DFT results

RPBE run on Al₄PN₃, 2D sheet (remark: doubtful: the cell and its end members may not have kept one structure) finished: energy of mixing from AlN and AlP as such sheets = 170.7 meV/atom